Simulation summary

RhSbS [Pca21] was studied in r2SCAN meta-GGA, where its b-axis hole effective mass equals 0.43 mₑ, its hole effective mass along a equals 0.59 mₑ and its c-axis hole effective mass equals 0.79 mₑ.
monoclinic rubidium samarium erbium telluride Rb3Sm2ErTe6 [C2/m] was studied in r2SCAN+rVV10 (remark: 4f levels left out), where its convex hull distance ΔE$_{hull}$ equals 1 meV atom⁻¹ and its mass density equals 5.53 g/cc.
Within r2SCAN meta-GGA, Rb$_4$KF$_6$ [R$\bar{3}$c, No. 167] is found to have a V$_{zz}$ at the K nucleus of -0.09 ×10²¹ V/m², a potassium electric field gradient (EFG) asymmetry parameter of 0.00, a K NQCC (absolute value) of 0.131 MHz, a highest zero-field quadrupole resonance frequency of the K nuclei of 0.066 MHz, a V$_{zz}$ at the F nucleus of 7.82 ×10²¹ V/m² and a fluorine electric field gradient (EFG) asymmetry parameter of 0.13.
Within r2SCAN+rVV10, CaTmAgTe$_3$ [P2$_1$/m, No. 11] is found to have an electron effective mass of 0.36 mₑ.